First-principles data

formula & space group & system & functional & remark & Δγ per 1% of sites (dilute random solution estimate) [mJ/m²] \\
\hline
cubic Cu (copper) & Fm$\bar{3}$m & chlorine at a substitutional copper site at the extrinsic stacking fault on the (111) plane & r2SCAN & this method missed its lab check & -11.8 \\
cubic Au (gold) & Fm$\bar{3}$m & Li_Au at the (111) intrinsic stacking fault & r2SCAN (VASP) & this method missed its lab check; no larger than its uncertainty & 0.3 \\